First-principles data

r²SCAN+rVV10 run on α-cristobalite SiO2(101) with a single-silanol density of 4.9 nm⁻², band of the Si-O stretch of O bonded to Hf and Si (mixed with the Hf-O stretch of O bonded to Hf and Si; one mode per cell) at the reacting site before the step Hf-O-H* + SiH(NMe2)3 → Hf-O-SiH(NMe2)2* + HNMe2 (earlier: HfCl4 binds at O-H and loses Cl as HCl, then H2O replaces the grafted group's Cl with OH, releasing HCl (three times)), 1.6 nm² cell finished: mean internuclear distance r of the bonds taking part in the stretch = 1.608 Å, k∥ (Cartesian, interatomic, along the bond) = 26.6 eV/Å², contribution of the assigned motion to the band = 50 %
r²SCAN+rVV10 run on otherwise H-terminated Si(111), band of the Si-Si stretch of SiH3 bonded to Si (mixed with the Si-Si stretch of SiH2 bonded to two Si; motion of the slab's own bonds; one mode per cell) at the reacting site after the step Si2H6(g) → Si2H5* + H* (at two neighbouring top atoms (bare Si and bare Si)), 1.2 nm² cell (remark: the product may have lower forms) finished: mean internuclear distance r of the bonds taking part in the stretch = 2.341 Å, k∥ (Cartesian, interatomic, along the bond) = 9.3 eV/Å²